Relaxed structures from a DFT study of a Si dangling bond (backed by two Ge and one Si) near the interface of HfO2/SiO2 on Si0.75Ge0.25(001) strained to Si

They can include metastable forms and reference structures, such as a clean host or a free molecule. Learned potentials proposed many of the starting structures, and made any amorphous part.

A reaction's end (Ge22H6Hf33O131Si100), relaxed in r2SCAN:
292
Lattice="10.8885 0 0 0 10.8885 0 1.0626 -0.3853 38.1647" pbc="T T T"
O 2.843 2.777 0.08
Si 4.048 3.874 0.225
O 8.315 8.1 0.158
Si 9.485 9.231 0.24
Si 1.576 1.779 0.304
Si 1.995 7.051 0.304
Si 4.056 9.389 0.28
Si 7.199 6.95 0.409
Si 7.514 1.813 0.476
Si 9.154 3.61 0.552
Ge 2.806 0.066 1.525
Si 0.246 8.118 1.538
Si 8.511 0.047 1.629
Si 5.677 2.768 1.603
Ge 5.579 8.173 1.62
Si 3.068 5.503 1.651
Ge 0.073 2.749 1.796
Ge 8.279 5.397 1.802
Si 4.286 1.371 2.931
Ge 1.563 4.207 3.017
Si 9.804 6.787 3.003
Si 1.523 9.524 2.979
Ge 7.015 9.606 2.963
Si 4.335 6.805 3.117
Si 9.759 1.28 3.184
Si 6.896 4.067 3.163
Si 5.606 0.035 4.369
Ge 2.939 2.731 4.368
Si 8.342 2.699 4.444
Si 2.913 8.199 4.378
Ge 8.396 8.168 4.365
Si 0.202 5.496 4.457
Si 5.641 5.467 4.529
Si 0.254 10.836 4.481
Si 1.586 1.364 5.81
Si 6.967 1.355 5.762
Si 4.253 4.101 5.803
Si 9.73 4.086 5.794
Si 7.037 6.827 5.833
Si 1.565 6.852 5.767
Si 4.285 9.545 5.776
Si 9.737 9.52 5.793
Si 2.963 0.038 7.173
Ge 8.35 0 7.152
Si 0.207 2.725 7.171
Ge 5.61 2.712 7.156
Ge 2.9 5.478 7.176
Si 8.406 5.468 7.181
Ge 11.065 8.143 7.183
Si 5.653 8.19 7.175
Si 9.732 1.367 8.539
Si 4.288 1.366 8.596
Si 1.538 4.101 8.561
Ge 6.996 4.115 8.551
Si 4.313 6.816 8.556
Si 9.72 6.793 8.611
Si 7.004 9.529 8.574
Ge 1.567 9.564 8.552
Si 5.686 0.023 9.944
Si 11.033 -0.003 9.922
Si 2.944 2.789 9.912
Ge 8.355 2.697 9.961
Si 11.09 5.442 9.962
Si 5.628 5.463 9.955
Ge 2.958 8.171 9.966
Si 8.357 8.178 9.955
Si 1.548 1.391 11.144
Si 9.697 4.108 11.299
Si 1.557 6.801 11.338
Si 6.981 6.823 11.301
Si 4.368 9.558 11.299
Si 6.997 1.338 11.407
Si 4.305 4.108 11.368
Si 9.692 9.538 11.364
Ge 2.953 0.101 12.521
Ge 11.052 2.653 12.559
Si 2.971 5.528 12.715
Ge 8.328 5.469 12.708
Si 11.091 8.174 12.693
Si 8.332 -0.03 12.81
Si 5.656 2.725 12.774
Ge 5.676 8.185 12.76
Ge 1.559 4.066 13.899
Si 1.64 9.589 13.888
Si 4.282 1.324 14.089
Si 9.763 1.312 14.079
Si 9.739 6.842 14.091
Si 6.979 4.095 14.175
Si 4.231 6.904 14.198
Ge 7.029 9.517 14.362
Si 2.636 2.495 15.245
Si 10.914 5.205 15.247
Si 0.54 0.169 15.313
Si 8.706 2.961 15.336
Si 3.252 8.761 15.367
Si 5.048 10.41 15.414
Si 5.833 5.751 15.46
Si 8.248 7.826 15.638
O 1.564 1.368 15.755
O 9.812 4.094 15.813
O 7.058 6.742 15.9
H 0.795 5.815 16.351
O 3.065 3.296 16.59
O 8.169 2.185 16.672
O 11.181 10.236 16.719
H 5.287 -0.046 16.822
O 2.466 8.639 16.836
O 5.107 5.402 16.879
O 8.895 8.069 17.133
Si 1.269 9.354 17.692
Si 2.59 3.372 18.134
O 6.467 3.542 18.056
Si 7.853 2.709 18.172
O 1.064 3.964 18.239
O 10.027 5.899 18.168
Si 5.309 4.647 18.285
Si 9.782 7.489 18.372
O 11.214 8.24 18.392
O 9.221 3.459 18.663
O 2.681 1.894 18.756
O 3.821 4.214 18.805
Si 10.499 4.48 18.816
O 1.957 10.257 18.846
O 7.444 1.493 19.129
O 5.947 5.574 19.451
Si 2.061 0.748 19.694
O 8.998 7.732 19.8
O 0.559 1.267 20.055
O 6.659 10.066 20.148
Si 7.525 0.541 20.42
O 10.728 4.727 20.387
O 9.12 0.25 20.606
O 2.923 0.56 21.043
Si 6.387 5.185 20.965
Si 10.383 1.026 21.222
O 7.831 4.526 21.235
Si 9.195 7.987 21.393
Hf 5.995 8.795 21.481
O 5.282 4.153 21.592
O 6.385 6.658 21.669
O 10.368 8.948 21.747
O 7.067 1.208 21.81
O 3.247 5.751 21.822
Hf 9.714 4.457 21.993
O 4.142 8.224 22.035
O 10.026 2.412 22.064
O 9.322 6.575 22.244
O 7.856 8.569 22.221
O 2.853 3.132 22.324
Si 3.887 4.359 22.348
O 1.544 7.688 22.316
O 11.036 0.273 22.503
Si 3.01 7.178 22.53
O 5.384 10.273 22.743
Hf 3.149 1.025 22.951
O 11.292 4.807 23.305
Hf 0.691 9.228 23.289
Hf 7.581 6.634 23.495
O 2.582 9.947 23.453
Hf 6.576 0.841 23.701
O 4.902 1.952 23.749
O 1.589 1.805 23.893
O 3.837 4.595 24.006
O 6.467 5.004 23.97
Hf 10.433 1.53 24.124
O 8.859 4.859 24.11
O 8.406 1.973 24.166
O 3.345 7.202 24.205
O 5.876 7.613 24.194
Hf 1.845 3.82 24.331
Hf 4.434 9.188 24.292
O 11.463 7.823 24.825
Hf 10.431 6.028 24.89
O 8.733 7.451 24.944
O 10.636 10.593 24.9
Hf 5.036 5.917 25.136
O 6.217 10.139 25.058
O 3.713 0.329 25.221
Hf 7.501 3.6 25.164
O 11 3.066 25.417
O 1.381 5.473 25.624
O 6.58 1.663 25.709
Hf 4.542 2.191 25.886
O 2.717 3.004 26.057
O 5.588 4.006 26.079
Hf 2.153 7.309 26.175
O 3.713 8.763 26.195
O 6.702 6.265 26.467
O 3.759 6.016 26.665
O 8.599 9.767 26.684
O 9.795 5.993 26.764
Hf 6.811 -0.254 26.924
Hf 8.299 7.582 26.939
O 1.455 0.766 27.008
O 1.279 9.111 27.035
Hf 10.519 10.411 26.956
O 8.001 3.749 27.053
Hf 3.017 10.464 27.069
O 9.927 1.446 27.192
Hf 0.939 2.706 27.314
O 4.695 0.874 27.512
O 6.498 8.796 27.711
Hf 6.512 4.907 28.034
O 1.94 6.892 28.236
O 9.973 7.944 28.179
O 7.27 1.129 28.349
O 10.395 3.908 28.352
Hf 8.881 2.492 28.535
O 2.243 3.777 28.479
O 4.907 3.649 28.586
Hf 3.375 5.46 28.648
O 8.022 6.168 28.69
Hf 9.955 5.849 28.905
O 5.226 6.366 28.996
O 2.759 9.715 29.035
O 10.616 10.332 29.041
Hf 0.827 8.509 29.147
Hf 5.605 1.886 29.355
O 0.926 1.85 29.507
Hf 5.772 8.299 29.541
O 7.302 3.473 29.55
O 5.425 10.455 29.803
O 3.743 1.492 30.05
O 11.061 6.932 30.277
O 9.279 1.881 30.43
Hf 2.362 2.947 30.355
O 2.93 5.091 30.541
O 7.387 8.161 30.52
Hf 3.632 10.347 30.669
Hf 10.894 0.486 30.757
O 9.528 4.679 30.86
O 4.399 8.439 31.031
O 0.885 9.354 31.063
O 5.835 2.552 31.376
Hf 7.924 3.254 31.549
O 1.956 0.85 31.761
O 1.041 3.686 31.771
Si 10.559 4.49 32.081
Si 7.697 8.392 32.088
O 3.473 3.355 32.248
O 7.085 4.944 32.242
Hf 11.146 7.852 32.307
O 2.372 7.199 32.409
O 9.155 7.837 32.385
O 7.445 9.947 32.42
O 9.857 0.106 32.452
Hf 2.487 5.166 32.604
Si 4.832 2.609 32.665
O 7.755 1.7 32.752
O 11.219 5.789 32.772
O 3.237 9.828 32.833
O 6.477 7.594 32.908
O 4.3 1.105 33.014
Si 8.363 0.247 33.056
Si 2.785 0.468 33.133
O 9.722 3.551 33.146
O 4.706 5.935 33.081
Hf 4.034 7.933 33.106
Si 6.352 5.941 33.243
O 5.442 3.335 33.995
O 11.199 8.68 34.116
O 2.007 0.74 34.478
O 2.452 5.168 34.57
O 8.161 0.064 34.673
O 7.115 5.867 34.684
Si 9.983 3.428 34.828
O 11.54 2.871 34.992
O 3.377 7.596 34.971
H 10.586 0.382 35.212
O 9.601 4.945 35.245
O 8.781 2.511 35.376
O 9.222 7.476 35.423
Si 1.95 1.982 35.533
O 3.48 2.575 35.464
Si 5.101 2.829 35.526
Si 10.746 8.083 35.537
Si 8.46 6.052 35.586
Si 2.425 6.415 35.591
Si 7.785 1.258 35.692
O 6.177 1.601 35.685
H 10.581 0.392 35.95
O 11.772 6.871 35.869
O 5.425 3.822 36.786
O 10.861 9.117 36.813
O 1.829 1.34 37.023
O 2.816 5.851 37.074
O 7.925 5.904 37.117
O 8.138 0.787 37.191
O 10.765 3.754 37.246
H 11.035 4.676 37.168
H 5.774 9.57 37.236
O 4.004 7.902 37.972

A reaction's end (Ge22H6Hf33O131Si100), relaxed in r2SCAN:
292
Lattice="10.8885 0 0 0 10.8885 0 1.0626 -0.3853 38.1647" pbc="T T T"
O 2.782 2.727 0.084
O 8.34 8.145 0.13
Si 9.507 9.275 0.212
Si 1.552 1.694 0.335
Si 3.971 3.819 0.279
Si 1.996 7.04 0.306
Si 4.075 9.37 0.306
Si 7.21 7.016 0.385
Si 7.489 1.766 0.509
Si 9.166 3.492 0.579
Si 0.246 8.117 1.514
Ge 2.812 0.025 1.557
Si 5.638 2.723 1.615
Si 8.505 0.018 1.651
Ge 8.289 5.373 1.702
Si 3.038 5.485 1.672
Ge 5.593 8.165 1.657
Ge 0.087 2.7 1.824
Si 4.276 1.344 2.965
Ge 1.552 4.18 3.04
Si 9.787 6.763 2.959
Si 1.511 9.495 2.991
Ge 7.023 9.588 2.999
Si 6.89 4.074 3.111
Si 4.329 6.783 3.124
Si 9.745 1.254 3.205
Si 5.602 0.012 4.392
Ge 2.927 2.706 4.391
Si 8.322 2.7 4.424
Si 0.177 5.485 4.445
Ge 8.398 8.128 4.368
Si 2.904 8.176 4.386
Si 5.642 5.444 4.521
Si 0.245 10.811 4.494
Si 1.573 1.341 5.824
Si 6.962 1.351 5.761
Si 4.254 4.082 5.803
Si 9.713 4.071 5.788
Si 1.551 6.828 5.764
Si 7.03 6.801 5.836
Si 4.276 9.521 5.787
Si 9.731 9.489 5.797
Ge 8.343 -0.016 7.144
Si 2.956 0.018 7.182
Ge 5.604 2.696 7.163
Si 11.081 2.711 7.17
Si 8.397 5.448 7.186
Ge 2.893 5.458 7.171
Ge 11.061 8.121 7.189
Si 5.648 8.168 7.179
Si 9.723 1.349 8.538
Si 4.282 1.35 8.6
Si 1.529 4.083 8.558
Ge 6.989 4.098 8.558
Si 4.303 6.797 8.557
Si 9.712 6.775 8.613
Ge 1.56 9.544 8.557
Si 6.997 9.516 8.571
Si 5.68 0.008 9.945
Si 11.025 -0.018 9.922
Si 2.935 2.773 9.912
Ge 8.348 2.678 9.964
Si 5.62 5.447 9.957
Si 11.084 5.425 9.963
Ge 2.953 8.154 9.969
Si 8.35 8.165 9.954
Si 1.541 1.376 11.145
Si 9.691 4.092 11.299
Si 1.551 6.786 11.339
Si 6.973 6.811 11.299
Si 4.362 9.543 11.3
Si 6.99 1.323 11.409
Si 4.297 4.093 11.369
Si 9.685 9.524 11.364
Ge 2.947 0.087 12.521
Ge 11.046 2.639 12.559
Si 2.966 5.514 12.715
Ge 8.322 5.456 12.705
Si 11.086 8.162 12.693
Si 8.326 -0.043 12.811
Si 5.65 2.712 12.774
Ge 5.671 8.173 12.76
Ge 1.552 4.053 13.897
Si 1.634 9.577 13.89
Si 4.277 1.311 14.089
Si 9.758 1.3 14.08
Si 9.732 6.83 14.089
Si 6.972 4.084 14.174
Si 4.225 6.894 14.197
Ge 7.023 9.505 14.362
Si 2.631 2.485 15.243
Si 10.909 5.194 15.244
Si 0.535 0.16 15.315
Si 8.701 2.951 15.333
Si 3.247 8.751 15.367
Si 5.043 10.399 15.415
Si 5.828 5.743 15.458
Si 8.242 7.815 15.636
O 1.56 1.359 15.759
O 9.807 4.084 15.813
O 7.055 6.73 15.902
H 0.791 5.806 16.348
O 3.064 3.29 16.585
O 8.169 2.177 16.673
O 11.177 10.229 16.722
H 5.282 -0.058 16.823
O 2.465 8.633 16.84
O 5.096 5.402 16.877
O 8.892 8.061 17.13
Si 1.266 9.347 17.694
O 6.478 3.556 18.047
Si 2.592 3.365 18.129
Si 7.854 2.711 18.167
O 1.067 3.96 18.24
O 10.024 5.893 18.165
Si 5.307 4.647 18.281
Si 9.779 7.482 18.368
O 11.212 8.232 18.393
O 2.682 1.885 18.747
O 9.226 3.451 18.664
O 3.824 4.204 18.804
Si 10.501 4.475 18.812
O 1.95 10.249 18.851
O 7.432 1.501 19.129
O 5.939 5.577 19.45
Si 2.059 0.745 19.689
O 8.995 7.726 19.797
O 0.56 1.274 20.052
O 6.66 10.069 20.143
Si 7.524 0.546 20.413
O 10.729 4.729 20.383
O 9.12 0.258 20.596
O 2.92 0.564 21.04
Si 6.383 5.19 20.962
Si 10.382 1.033 21.215
O 7.828 4.534 21.233
Si 9.194 7.99 21.387
Hf 5.995 8.799 21.473
O 5.282 4.156 21.594
O 6.38 6.662 21.667
O 10.364 8.955 21.74
O 7.071 1.212 21.806
O 3.248 5.756 21.819
Hf 9.713 4.463 21.987
O 4.141 8.231 22.035
O 10.023 2.417 22.059
O 9.323 6.581 22.244
O 7.854 8.571 22.216
O 2.849 3.14 22.322
Si 3.886 4.364 22.347
O 1.544 7.695 22.309
O 11.033 0.28 22.497
Si 3.008 7.185 22.525
O 5.385 10.28 22.734
Hf 3.145 1.033 22.947
O 11.288 4.814 23.301
Hf 0.688 9.235 23.28
O 2.579 9.954 23.45
Hf 7.579 6.638 23.49
Hf 6.574 0.851 23.693
O 4.9 1.962 23.74
O 1.585 1.813 23.89
O 3.836 4.6 24.005
O 6.465 5.01 23.972
Hf 10.43 1.54 24.117
O 8.855 4.866 24.109
O 8.403 1.983 24.163
O 3.343 7.208 24.2
O 5.875 7.619 24.192
Hf 1.841 3.829 24.327
Hf 4.433 9.194 24.281
O 11.458 7.832 24.816
Hf 10.427 6.036 24.885
O 8.727 7.458 24.941
O 10.632 10.603 24.894
O 6.214 10.149 25.048
Hf 5.035 5.926 25.135
O 3.711 0.342 25.211
Hf 7.498 3.609 25.164
O 10.996 3.075 25.414
O 1.377 5.483 25.619
O 6.576 1.674 25.703
Hf 4.538 2.204 25.875
O 2.712 3.014 26.055
O 5.584 4.016 26.085
Hf 2.151 7.32 26.163
O 3.71 8.775 26.183
O 6.696 6.277 26.473
O 3.756 6.028 26.659
O 8.597 9.774 26.679
O 9.791 6.003 26.76
Hf 6.813 -0.239 26.912
Hf 8.296 7.59 26.935
Hf 10.515 10.422 26.948
O 1.451 0.779 27.009
O 1.277 9.125 27.023
O 7.993 3.761 27.056
Hf 3.016 10.479 27.054
O 9.92 1.456 27.187
Hf 0.936 2.719 27.311
O 4.686 0.895 27.506
O 6.485 8.82 27.705
Hf 6.507 4.921 28.041
O 1.937 6.904 28.222
O 9.973 7.955 28.171
O 7.263 1.138 28.347
O 10.387 3.92 28.351
Hf 8.873 2.503 28.524
O 2.237 3.796 28.474
O 4.901 3.673 28.607
Hf 3.377 5.476 28.641
O 8.026 6.173 28.694
Hf 9.959 5.865 28.9
O 5.222 6.395 28.995
O 2.775 9.719 29.015
O 10.614 10.342 29.035
Hf 0.835 8.522 29.129
Hf 5.595 1.885 29.36
O 0.921 1.875 29.506
Hf 5.76 8.334 29.535
O 7.293 3.473 29.552
O 5.405 10.492 29.81
O 3.726 1.512 30.052
O 11.072 6.954 30.269
O 9.276 1.898 30.425
Hf 2.356 2.977 30.353
O 2.915 5.124 30.53
O 7.388 8.199 30.494
Hf 10.892 0.502 30.745
Hf 3.6 10.368 30.67
O 9.539 4.694 30.875
O 4.404 8.48 31.041
O 0.935 9.381 31.036
O 5.846 2.515 31.398
Hf 7.929 3.253 31.536
O 1.94 0.874 31.757
O 1.055 3.72 31.793
Si 10.581 4.544 32.089
Si 7.717 8.433 32.058
O 3.499 3.392 32.224
O 7.071 4.947 32.19
O 9.182 7.892 32.345
Hf 11.176 7.898 32.294
O 9.872 0.113 32.441
O 2.4 7.231 32.416
O 7.454 9.985 32.396
Hf 2.52 5.202 32.602
Si 4.827 2.611 32.675
O 7.807 1.729 32.778
O 11.238 5.843 32.777
O 3.21 9.85 32.849
O 6.511 7.618 32.884
O 4.251 1.13 33.048
Si 8.386 0.258 33.07
Si 2.738 0.486 33.144
O 4.733 5.964 33.065
Hf 4.06 7.97 33.112
O 9.763 3.642 33.199
Si 6.38 5.965 33.198
O 5.422 3.327 34.019
O 11.253 8.762 34.081
O 1.898 0.774 34.457
O 2.479 5.189 34.564
O 7.205 5.857 34.606
O 8.164 0.022 34.678
Si 10.015 3.425 34.84
O 3.449 7.6 34.976
O 11.555 2.937 35.192
O 8.935 2.352 35.293
O 9.325 7.475 35.312
O 3.483 2.491 35.487
Si 5.093 2.789 35.542
O 9.563 4.859 35.48
Si 10.813 8.157 35.502
Si 1.943 1.946 35.588
Si 8.496 6.12 35.561
Si 2.472 6.433 35.594
Si 7.836 1.223 35.722
O 6.231 1.62 35.704
O 11.849 6.967 35.846
O 5.32 3.809 36.813
O 10.851 9.198 36.775
O 1.81 1.247 37.044
H 7.04 4.019 37.021
H 8.576 4.003 36.988
O 7.829 6.165 37.041
O 2.846 5.85 37.067
O 8.189 0.72 37.206
H 5.791 9.564 37.267
O 7.816 3.543 37.357
H 10.674 3.492 37.384
O 4.034 7.877 37.99

A reaction's end (Ge22H6Hf33O131Si100), relaxed in r2SCAN:
292
Lattice="10.8885 0 0 0 10.8885 0 1.0626 -0.3853 38.1647" pbc="T T T"
O 2.789 2.808 0.082
O 8.346 8.101 0.139
Si 4.023 3.873 0.221
H 0.405 5.232 0.177
Si 9.476 9.274 0.21
Si 1.554 1.771 0.309
Si 2.047 7.13 0.281
Si 4.104 9.455 0.307
Si 7.214 6.965 0.394
Si 7.447 1.775 0.512
Si 9.063 3.544 0.571
H 10.826 5.561 0.655
Ge 2.81 0.094 1.549
Si 0.265 8.176 1.509
Si 8.486 0.036 1.648
Si 5.634 2.773 1.623
Si 3.063 5.53 1.636
Ge 5.596 8.182 1.624
Ge 10.929 2.738 1.79
Ge 8.267 5.398 1.797
Si 4.267 1.389 2.965
Ge 1.552 4.211 2.998
Si 9.81 6.814 2.976
Si 1.519 9.549 2.986
Ge 7.011 9.601 2.99
Si 4.334 6.814 3.111
Si 9.741 1.279 3.192
Si 6.879 4.079 3.164
Si 5.598 0.041 4.381
Si 8.328 2.709 4.444
Ge 2.917 2.752 4.382
Si 0.196 5.51 4.437
Si 2.908 8.209 4.373
Ge 8.401 8.167 4.372
Si 0.245 -0.04 4.49
Si 5.629 5.478 4.534
Si 1.573 1.377 5.819
Si 6.96 1.365 5.768
Si 4.242 4.114 5.81
Si 9.723 4.101 5.784
Si 7.033 6.831 5.836
Si 1.56 6.858 5.76
Si 9.734 9.525 5.799
Si 4.275 9.552 5.781
Si 2.953 0.047 7.176
Ge 8.344 0.008 7.154
Ge 5.6 2.721 7.159
Si 11.082 2.74 7.173
Ge 2.89 5.491 7.18
Si 8.4 5.473 7.182
Ge 11.063 8.147 7.184
Si 5.648 8.198 7.177
Si 9.724 1.376 8.54
Si 4.28 1.374 8.599
Si 1.529 4.11 8.563
Ge 6.99 4.121 8.553
Si 4.306 6.825 8.559
Si 9.714 6.8 8.611
Si 6.998 9.537 8.576
Ge 1.561 9.57 8.555
Si 5.679 0.031 9.946
Si 11.026 0.005 9.922
Si 2.936 2.797 9.913
Ge 8.347 2.703 9.965
Si 11.083 5.45 9.965
Si 5.622 5.471 9.956
Ge 2.953 8.179 9.97
Si 8.351 8.185 9.955
Si 1.542 1.398 11.145
Si 9.691 4.115 11.301
Si 1.551 6.808 11.34
Si 6.975 6.83 11.301
Si 4.363 9.565 11.303
Si 6.99 1.344 11.41
Si 4.299 4.115 11.369
Si 9.685 9.545 11.364
Ge 2.947 0.108 12.522
Ge 11.046 2.659 12.56
Si 2.966 5.534 12.716
Ge 8.322 5.475 12.709
Si 11.085 8.182 12.694
Si 8.325 -0.024 12.812
Si 5.649 2.732 12.775
Ge 5.672 8.191 12.762
Ge 1.553 4.071 13.9
Si 1.635 9.596 13.889
Si 4.277 1.33 14.091
Si 9.758 1.317 14.08
Si 9.733 6.848 14.091
Si 6.973 4.101 14.175
Si 4.226 6.909 14.199
Ge 7.024 9.522 14.365
Si 2.63 2.5 15.246
Si 10.908 5.21 15.247
Si 0.535 0.174 15.316
Si 8.7 2.965 15.335
Si 3.247 8.766 15.367
Si 5.042 10.415 15.416
Si 5.828 5.755 15.462
Si 8.243 7.83 15.64
O 1.558 1.374 15.758
O 9.806 4.099 15.812
O 7.052 6.748 15.9
H 0.789 5.82 16.352
O 3.062 3.301 16.59
O 8.165 2.188 16.671
O 11.176 10.24 16.72
H 5.28 -0.041 16.824
O 2.46 8.641 16.835
O 5.103 5.406 16.882
O 8.891 8.07 17.135
Si 1.264 9.356 17.693
Si 2.588 3.373 18.135
O 6.468 3.548 18.056
Si 7.851 2.711 18.171
O 1.062 3.966 18.24
O 10.024 5.9 18.169
Si 5.307 4.649 18.287
Si 9.778 7.489 18.373
O 11.21 8.242 18.392
O 9.221 3.457 18.662
O 2.681 1.893 18.752
O 3.82 4.214 18.806
Si 10.497 4.48 18.817
O 1.954 10.257 18.845
O 7.441 1.493 19.127
O 5.944 5.576 19.454
Si 2.061 0.749 19.692
O 8.994 7.729 19.8
O 0.56 1.271 20.053
O 6.661 10.063 20.144
Si 7.526 0.539 20.415
O 10.726 4.727 20.387
O 9.122 0.25 20.6
O 2.923 0.559 21.04
Si 6.386 5.182 20.966
Si 10.383 1.025 21.219
O 7.83 4.522 21.233
Si 9.193 7.984 21.393
Hf 5.996 8.792 21.476
O 5.283 4.148 21.593
O 6.385 6.654 21.672
O 10.366 8.944 21.746
O 7.069 1.205 21.806
O 3.249 5.746 21.822
Hf 9.713 4.454 21.994
O 4.145 8.219 22.04
O 10.025 2.409 22.063
O 9.319 6.572 22.243
O 7.854 8.566 22.222
O 2.852 3.129 22.324
Si 3.887 4.354 22.349
O 1.546 7.685 22.311
O 11.037 0.27 22.498
Si 3.01 7.173 22.529
O 5.386 10.269 22.736
Hf 3.148 1.021 22.951
O 11.291 4.804 23.305
Hf 0.69 9.223 23.286
Hf 7.579 6.628 23.497
O 2.581 9.942 23.45
Hf 6.576 0.839 23.696
O 4.902 1.949 23.744
O 1.588 1.801 23.892
O 3.838 4.589 24.007
O 6.468 4.997 23.973
Hf 10.432 1.527 24.121
O 8.858 4.854 24.11
O 8.406 1.97 24.164
O 3.344 7.196 24.205
O 5.877 7.606 24.2
Hf 1.844 3.816 24.331
Hf 4.435 9.183 24.287
O 11.462 7.815 24.82
Hf 10.43 6.021 24.893
O 8.733 7.445 24.945
O 10.632 10.587 24.893
O 6.218 10.136 25.049
Hf 5.037 5.91 25.14
O 3.714 0.325 25.212
Hf 7.501 3.595 25.169
O 10.998 3.063 25.416
O 1.38 5.468 25.626
O 6.58 1.658 25.706
Hf 4.541 2.187 25.881
O 2.716 2.998 26.056
O 5.587 3.999 26.083
Hf 2.155 7.304 26.171
O 3.713 8.76 26.189
O 6.703 6.254 26.472
O 3.76 6.011 26.666
O 8.599 9.76 26.681
O 9.788 5.981 26.766
Hf 6.813 -0.257 26.915
Hf 8.298 7.575 26.938
Hf 10.518 10.408 26.949
O 1.451 0.762 26.998
O 1.277 9.105 27.025
O 7.998 3.742 27.061
Hf 3.014 10.461 27.059
O 9.922 1.441 27.188
Hf 0.937 2.702 27.314
O 4.691 0.872 27.507
O 6.494 8.794 27.7
Hf 6.511 4.899 28.043
O 1.946 6.891 28.233
O 9.97 7.932 28.176
O 7.268 1.122 28.346
O 10.391 3.9 28.355
Hf 8.879 2.482 28.538
O 2.241 3.777 28.476
O 4.906 3.648 28.597
Hf 3.377 5.457 28.652
O 8.018 6.163 28.7
Hf 9.949 5.838 28.909
O 5.229 6.365 28.999
O 2.755 9.717 29.021
O 10.616 10.322 29.03
Hf 0.826 8.499 29.136
Hf 5.604 1.875 29.357
O 0.925 1.847 29.497
Hf 5.781 8.302 29.532
O 7.299 3.456 29.56
O 5.422 10.459 29.801
O 3.736 1.491 30.049
O 11.061 6.92 30.27
O 9.278 1.864 30.431
Hf 2.356 2.947 30.354
O 2.919 5.087 30.541
O 7.4 8.195 30.511
Hf 10.896 0.473 30.746
Hf 3.622 10.348 30.657
O 9.527 4.657 30.872
O 4.395 8.436 31.005
O 0.893 9.341 31.048
O 5.84 2.511 31.387
Hf 7.93 3.223 31.561
O 1.944 0.843 31.758
O 1.042 3.672 31.782
Si 10.557 4.474 32.096
Si 7.704 8.38 32.086
O 3.479 3.352 32.241
O 7.076 4.91 32.245
Hf 11.151 7.839 32.294
O 9.868 0.07 32.432
O 2.377 7.185 32.388
O 9.157 7.81 32.377
O 7.45 9.922 32.473
Hf 2.487 5.157 32.612
Si 4.825 2.587 32.666
O 7.772 1.668 32.768
O 11.22 5.78 32.77
O 3.228 9.815 32.806
O 6.472 7.569 32.874
O 4.272 1.095 33.028
Si 8.394 0.221 33.075
Si 2.762 0.445 33.131
O 4.704 5.917 33.087
Hf 4.048 7.925 33.066
O 9.726 3.534 33.163
Si 6.352 5.922 33.237
O 5.436 3.308 33.997
O 11.209 8.679 34.096
O 1.969 0.692 34.479
O 2.431 5.21 34.578
O 8.253 0.047 34.701
O 7.131 5.871 34.67
Si 9.975 3.411 34.857
O 3.388 7.648 34.931
O 11.533 2.833 35.01
O 9.619 4.951 35.233
O 8.751 2.506 35.367
O 9.241 7.481 35.411
Si 1.942 1.935 35.532
O 3.474 2.526 35.459
Si 5.1 2.781 35.52
Si 10.752 8.122 35.53
Si 8.476 6.06 35.572
Si 2.448 6.477 35.577
Si 7.791 1.234 35.696
O 6.175 1.546 35.659
O 11.81 6.948 35.919
O 5.43 3.77 36.779
O 10.811 9.202 36.777
O 1.811 1.305 37.025
O 2.934 5.937 37.034
H 10.876 4.514 37.109
O 7.936 5.92 37.103
O 8.118 0.778 37.205
O 10.526 3.62 37.189
H 5.84 9.666 37.29
O 4.059 7.98 37.962
